{"formula": "4-layer stack of InSe in AbbA BccB AbbA BccB stacking", "case": "site letters run upward through the stack, cations lowercase and anions uppercase", "xc": "HSE06 on r2SCAN+rVV10 geometries", "remark": "not checked against measurements", "projected weight of the lowest-energy conduction band state on layer 1 from the bottom [%]": 19, "projected weight of the lowest-energy conduction band state on layer 2 from the bottom [%]": 32, "projected weight of the lowest-energy conduction band state on layer 3 from the bottom [%]": 30, "projected weight of the lowest-energy conduction band state on layer 4 from the bottom [%]": 19}
{"formula": "AbA/BaB/AcA/CaC-stacked 4-layer MoS₂", "case": "site letters run upward through the stack, cations lowercase and anions uppercase", "xc": "HSE06 on r2SCAN+rVV10 geometries", "remark": "not checked against measurements", "projected weight of the lowest-energy conduction band state on layer 1 from the bottom [%]": 0.00, "projected weight of the lowest-energy conduction band state on layer 2 from the bottom [%]": 100, "projected weight of the lowest-energy conduction band state on layer 3 from the bottom [%]": 0.00, "projected weight of the lowest-energy conduction band state on layer 4 from the bottom [%]": 0.00}
{"formula": "a 4-layer stack of H-MoTe2 in AbA BaB AbA BaB stacking", "case": "sites lettered from the bottom, anions in capitals", "xc": "rev-vdW-DF2 with spin-orbit coupling", "remark": "not checked against measurements", "projected weight of the lowest-energy conduction band state on layer 1 from the bottom [%]": 15, "projected weight of the lowest-energy conduction band state on layer 2 from the bottom [%]": 35, "projected weight of the lowest-energy conduction band state on layer 3 from the bottom [%]": 35, "projected weight of the lowest-energy conduction band state on layer 4 from the bottom [%]": 15}
{"formula": "4 ML WSe₂ film with layer sequence (AbA)(BcB)(CaC)(AcA)", "case": "site letters run upward through the stack, cations lowercase and anions uppercase", "xc": "rev-vdW-DF2 with spin-orbit coupling", "remark": "not checked against measurements", "projected weight of the lowest-energy conduction band state on layer 1 from the bottom [%]": 31, "projected weight of the lowest-energy conduction band state on layer 2 from the bottom [%]": 41, "projected weight of the lowest-energy conduction band state on layer 3 from the bottom [%]": 23, "projected weight of the lowest-energy conduction band state on layer 4 from the bottom [%]": 4}
{"formula": "AbA–BcB–AbA–BaB stacking configuration of 4-layer WS₂", "case": "site letters run upward through the stack, cations lowercase and anions uppercase", "xc": "rev-vdW-DF2 with spin-orbit coupling", "remark": "not checked against measurements", "projected weight of the lowest-energy conduction band state on layer 1 from the bottom [%]": 17, "projected weight of the lowest-energy conduction band state on layer 2 from the bottom [%]": 29, "projected weight of the lowest-energy conduction band state on layer 3 from the bottom [%]": 45, "projected weight of the lowest-energy conduction band state on layer 4 from the bottom [%]": 10}
{"formula": "AbA BcB CaC BcB stacked MoSe₂ multilayer (layer number N = 4)", "case": "site letters run upward through the stack, cations lowercase and anions uppercase", "xc": "r2SCAN+rVV10", "remark": "not checked against measurements", "projected weight of the lowest-energy conduction band state on layer 1 from the bottom [%]": 25, "projected weight of the lowest-energy conduction band state on layer 2 from the bottom [%]": 40, "projected weight of the lowest-energy conduction band state on layer 3 from the bottom [%]": 25, "projected weight of the lowest-energy conduction band state on layer 4 from the bottom [%]": 11}